Ir2Pt in I4/mmm, (100) surface, 5.5 Å film | r²SCAN | mean nearest-neighbor separation: 2.588 Å | film thickness (nucleus to nucleus): 3.906 Å | closest atom–atom distance: 2.580 Å
Y3Pt2Ni intermetallic, (110)-cut slab, ~12 Å thick ({110} of the parent cubic lattice), outermost Pt replaced by Co | GGA-PBEsol | mean nearest-neighbor separation: 2.786 Å | vertical distance between the top and bottom atoms: 9.662 Å | nearest-neighbour separation between a substitutional atom and the host film: 2.645 Å
TaSi2C3 in I-4m2, (100) surface, 4.8 Å film | r²SCAN | mean nearest-neighbor separation: 1.889 Å | film thickness (nucleus to nucleus): 3.558 Å | closest atom–atom distance: 1.791 Å
Sr3In4Ge2 (strontium indium germanide) in #12, (110) facet, thickness t = 12.9 Å | r²SCAN | mean nearest-neighbor separation: 2.893 Å | film thickness (nucleus to nucleus): 11.67 Å | closest atom–atom distance: 2.610 Å
MoNiB2 (molybdenum nickel boride) in #62, (001) facet, thickness t = 13.4 Å | r²SCAN | mean nearest-neighbor separation: 1.979 Å | film thickness (nucleus to nucleus): 12.40 Å | closest atom–atom distance: 1.773 Å
BaAg2Sb2 (barium silver antimonide) in #129, (110) facet, thickness t = 7.2 Å | r²SCAN | mean nearest-neighbor separation: 2.949 Å | film thickness (nucleus to nucleus): 5.110 Å | closest atom–atom distance: 2.779 Å
ScAg4 intermetallic in #87, (110) facet, thickness t = 9.2 Å | r²SCAN | mean nearest-neighbor separation: 2.878 Å | film thickness (nucleus to nucleus): 8.303 Å | closest atom–atom distance: 2.861 Å
Ag2CuSnTe4 (silver copper tin telluride) in #121, (100) facet, thickness t = 15.3 Å | GGA-PBEsol | mean nearest-neighbor separation: 2.625 Å | film thickness (nucleus to nucleus): 15.33 Å | closest atom–atom distance: 2.529 Å
GaBNP in P3m1, (11-20) surface, 6.4 Å film | HSE | mean nearest-neighbor separation: 1.695 Å | film thickness (nucleus to nucleus): 5.270 Å | closest atom–atom distance: 1.397 Å
RbCuTe3 (rubidium copper telluride) in #15, (001) facet, thickness t = 7.7 Å | r²SCAN | mean nearest-neighbor separation: 2.772 Å | film thickness (nucleus to nucleus): 6.584 Å | closest atom–atom distance: 2.512 Å
Ba2HgO2Br2 in C2/m, (010) surface, 6.4 Å film | HSE | mean nearest-neighbor separation: 2.481 Å | film thickness (nucleus to nucleus): 4.905 Å | closest atom–atom distance: 1.949 Å
MoPt3Ni3 in P63/m, (0001) surface, 8.6 Å film | r²SCAN | mean nearest-neighbor separation: 2.517 Å | film thickness (nucleus to nucleus): 6.549 Å | closest atom–atom distance: 2.463 Å